We ran PBEsol ΔSCF on r2SCAN+rVV10 geometries on a surface Mo atom (bonded to 10 Mo, and to O of the adsorbate; 0.1 Å above the adsorbate-free surface's top heavy atom; one of 3 alike) beside reacted MoO2Cl2 (split into ClMo (on Mo), 2 × O (on Mo) and Cl (on Mo)) on uncovered (110) face of molybdenum (adsorbed at an areal density of 0.89/nm²) (remark: its lab check passed, but had no case like this; other products may be lower) and found that its Fermi-referenced Mo 3d5/2 XPS binding energy calibrated to a single measured peak is 227.96 eV and its binding energy offset of the molybdenum 3d5/2 photoemission peak from the substrate's own peak is 0.06 eV.